DFT results

Formula	Space group	Case	Method	Remark	Specific surface energy [J/m²]
Mg6TiO8 (magnesium titanium oxide)	Fm-3m, no. 225	(311) surface	r2SCAN+rVV10	may be polar	2.17